Computed values

rev-vdW-DF2 gives a two-dimensional crystal of niobium diselenide (uniaxial strain of +3% parallel to the shortest primitive vector, no Poisson relaxation) a density of electronic states g(E) within roughly 0.2 eV on either side of the Fermi level of 0.701 states/eV per atom.

PET-OMAD-S (machine-learned potential) gives trigonal Mo4Hf8CN3 (space group P-3m1) an E_f of -0.7 eV atom⁻¹.